Al1 Ba1 Ga1 in C2, no. 5 | r²SCAN | maximum ρλ over the transport axes 46.9 ×10⁻¹⁶ Ω m²
Cu3 Ga2 Mn1 Se6 in Fdd2, no. 43 | r²SCAN | Cu–Se nearest-neighbor distance 2.39 Å | Ga–Se nearest-neighbor distance 2.41 Å | Mn–Se nearest-neighbor distance 2.49 Å
Mn5 Pd6 Sb1 in P2/m, no. 10 | r²SCAN | size of the spin moment per manganese atom with spin-orbit interaction included 4.14 Bohr magnetons
Ge2 Pt1 Tm1 in Immm, no. 71 | r²SCAN (remark: 4f levels left out) | calculated band gap 0.00 eV
Cu1 La6 Pt5 in P-1, no. 2 | r²SCAN | formation enthalpy -0.99 eV atom⁻¹
Ag2 Cl6 Pd1 Rb2 in C2/m, no. 12 | r2SCAN+rVV10 | per-atom electron population of the occupied Rb(4p) states 6.0 | rubidium 4p band centre (filled states only, valence band top at zero) -9.41 eV | per-atom electron population of the occupied Ag(4d) states 9.9 | silver 4d band centre (filled states only, valence band top at zero) -2.05 eV | per-atom electron population of the occupied Pd(4d) states 8.8 | palladium 4d band centre (filled states only, valence band top at zero) -2.00 eV
Au3 C3 Ta4 V2 in C2/c, no. 15 | r²SCAN | formation enthalpy -0.47 eV atom⁻¹
Co1 Ga1 Mn2 in Imm2, no. 44 | r²SCAN | per-atom electron population of the occupied Ga(4p) states 2.8 | normalized first moment of the occupied Ga 4p projected density of states about E$_{F}$ -3.80 eV
Br3 Cl1 Se1 in Pmn2$_{1}$, no. 31 | r2SCAN+rVV10 | conduction-band density-of-states effective mass 3.1 m_e | N$_{c}$ at 300 K 1.4e+20 per cm³ | ΔE to next CB 0.10 eV | hole eff. mass 1.2 m_e | hole DOS mass m$_{dh}$ 3.1 m_e | N$_{v}$ at 300 K 1.4e+20 per cm³
WCrRh6 in P4/mmm | r²SCAN | size of the spin moment per chromium atom with spin-orbit interaction included 2.81 Bohr magnetons | size of the spin moment per rhodium atom with spin-orbit interaction included 0.16 Bohr magnetons | net spin magnetic moment including spin–orbit interaction 2.00 μB per formula unit
Ag5 Au4 Sn1 in C2/m, no. 12 | r²SCAN | Ag–Au nearest-neighbor distance 2.87 Å | Au–Sn nearest-neighbor distance 2.96 Å
Au4 Ca1 Sb1 in F-43m, no. 216 | r²SCAN | Fermi-level DOS including spin-orbit effects 0.42 per eV per atom